DFT results

Task: estimate the DFT (r2SCAN) result for NbGa3 (I4/mmm).
Answer: density of states within about 0.4 eV of the Fermi level 0.158 states/eV per atom

Q: What does DFT (PBE) give for NbMoAl10 (R-3)?
A: The density of states within about 0.4 eV of the Fermi level is 0.232 states/eV per atom.

Task: estimate the DFT-LDA result for W5Mo3 (C2/m).
Answer: density of states within about 0.4 eV of the Fermi level 0.545 states/eV per atom

Q: What does DFT (PBEsol) give for Sn3Si (P1)?
A: The density of states within about 0.4 eV of the Fermi level is 0.238 states/eV per atom and the energy of mixing from Si and Sn in the R-3 structure is 79.10 meV/atom.